Simulation summary

crystal & space group & system & method & remark & result & experimental value \\
\hline
CaMn$_2$As$_2$ & P$\bar{3}$m1 & point defect Si$_{\mathrm{As}}$, 1 in every 12 substituted & r2SCAN & doubtful & net spin magnetization integrated over the cell 0.398 μ_B; largest local magnetic moment (spin contribution) 4.168 μ_B & - \\
V$_8$Rh & I4/mmm & - & HSE06 & - & mean density of states in a window of roughly ±0.4 eV centred on E$_F$ 0.864 states/eV per atom & - \\
Y$_2$ScInN & P4/mmm & - & r2SCAN & - & ρ 5.612 g/cm3; mean distance to the closest neighbouring atom 2.522 angstrom; avg. distance from Sc to its 2 NNs 2.257 angstrom; avg. distance from Y to its 2 NNs 2.400 angstrom & - \\
ZnGa$_2$SSe$_3$ & P1 & point defect Ga$_{\mathrm{i}}^{×}$, 35-atom simulation cell & vdW-DF & - & calculated widest DOS gap near the Fermi level E$_F$ 1.515 eV; calculated E$_{gap}$ (HOMO-LUMO) 0.000 eV & - \\
Y$_3$RhPd$_2$In$_2$Sn(010) slab & Amm2 & slab thickness = 13.2 Å & PBEsol & - & E$_{vac}$ − E$_F$ 3.59 eV & - \\
Mg2YPd5 & I4/mmm & Cd substituting for Mg, 1 in 8 & r2SCAN & - & unit-cell parameter a 4.204 angstrom; lattice parameter c 14.97 angstrom; average bond length at the dopant site (12 nearest neighbors) 2.824 angstrom; change in average atomic volume 0.599 % & - \\
Co3Ga2Ge2 & Immm & - & SevenNet-l3i5 (machine-learned potential) & - & ΔE$_f$ -0.26 eV per atom & - \\
LaMnAl$_3$ & Pm$\bar{3}$m & - & HSE06 & - & calculated E$_{gap}$ 0.00 eV & - \\
Ni$_3$GeSe$_4$ & I$\bar{4}$2m & point defect V$_{\mathrm{Ni}}^{×}$ (site 2 of 2), 32-atom simulation cell & PBEsol & - & mean density of states in a window of roughly ±0.4 eV centred on E$_F$ 0.780 states/eV per atom & - \\
ZnGaAsS(11$\bar{2}$0) slab & R3m & slab thickness = 13.7 Å & SG4 & - & electron affinity 3.75 eV & - \\
CuAl2-type AgIn$_2$ & - & point defect Hf$_{\mathrm{Ag}}$, 1 in every 8 substituted & LDA & - & mean density of states in a window of roughly ±0.4 eV centred on E$_F$ 0.449 states/eV per atom & - \\
L10 manganese aluminum & - & - & LDA & doubtful: it relaxed to a cell whose proportions differ from the given one's by over 8% & mean density of states in a window of roughly ±0.4 eV centred on E$_F$ 0.724 states/eV per atom; electron spin polarization in an energy window around E$_F$ -33.25 %; largest local magnetic moment (spin contribution) 2.022 μ_B & MnAl (τ, P4/mmm): ordered moment 1.94 μB (for Mn) \\
BeHg3Te4 & I-42m & (100) surface, 9.4 Å film & PBEsol & - & surface energy per unit area 0.45 J/m² & - \\
TaRh2 & Pnma & (001) surface, 12.3 Å film & r²SCAN+SOC & doubtful: it includes the strain energy of another functional's geometry & surface energy per unit area 2.44 J/m² & - \\
CaNi3CuB & P6/mmm & Ag substituting for Cu, 1 in 6 & r2SCAN & - & unit-cell parameter a 5.071 angstrom; lattice parameter c 6.825 angstrom; average bond length at the dopant site (6 nearest neighbors) 2.571 angstrom; change in average atomic volume 1.500 % & - \\
Mg$_3$Y$_3$AgZn$_2$ & P31m & - & BEEF-vdW & - & mean density of states in a window of roughly ±0.4 eV centred on E$_F$ 0.874 states/eV per atom & - \\
InAl2As2Sb & P3m1 & neutral Sb vacancy (next to 1 Al and 3 In), 48-atom cell, from the pure elements & SCAN+rVV10 & doubtful: it includes the strain energy of another functional's geometry & defect formation enthalpy ΔH$_f$ 0.83 eV & - \\
V3PdCu & I4mm & (110) surface, 8.5 Å film & r2SCAN & - & mean distance to the closest neighbouring atom 2.470 angstrom; distance between the top and bottom atomic planes of the slab 6.435 angstrom; min. internuclear distance 2.384 angstrom & - \\
La$_5$Si$_3$O & P6$_3$/mcm & point defect Cl$_{\mathrm{O}}$, 1 in every 4 substituted & r2SCAN & - & unit-cell parameter a 8.965 angstrom; lattice parameter c 6.851 angstrom; average bond length at the dopant site (6 nearest neighbors) 2.943 angstrom; change in average atomic volume 2.306 % & - \\
L12 Ni3Ge & Pm-3m & (111) surface, 6.1 Å film & LDA & doubtful & E$_{vac}$ − E$_F$ 5.19 eV & - \\
titanous chloride (TiCl$_3$) & C2/c & - & LDA & - & largest local magnetic moment (spin contribution) 1.020 μ_B & - \\
Li$_3$SbNi$_2$O$_6$(010) slab & C2/m & slab thickness = 8.9 Å & r2SCAN & - & E$_{vac}$ − E$_{VBM}$ 5.25 eV & - \\
K$_2$CdCl$_4$(100) slab & C2/m & slab thickness = 22.9 Å & PBEsol & - & surface energy per unit area 0.20 J/m² & - \\
Rb$_2$MnHgCl$_6$(10$\bar{1}$0) slab & R$\bar{3}$ & slab thickness = 8.4 Å & MACE-MPA-0 (machine-learned potential) & not the ground state & surface energy per unit area 0.05 J/m² & - \\